monoclinic HfO2 in P21/c, C on O's site next to S on O's site, charge +4, at a 3-fold site of O, C1 symmetry by RPBE at r²SCAN's lattice -> average distance between the defect C atom and 2 neighboring O atoms 1.329 Å